{"compound": "CsPbPuS3", "space_group": "P2_1/m, no. 11", "method": "r2SCAN+rVV10", "electron band mass [mₑ]": 9.90}
{"compound": "BaCaZr2O6", "space_group": "Imm2, no. 44", "method": "DFT (r2SCAN)", "electron band mass [mₑ]": 1.00}
{"compound": "RbSnVCl6", "space_group": "P312, no. 149", "method": "r2SCAN+U+rVV10", "electron band mass [mₑ]": 5.10}
{"compound": "Pb2CdUO6", "space_group": "P2_1/c, no. 14", "method": "DFT (r2SCAN)", "electron band mass [mₑ]": 25.00}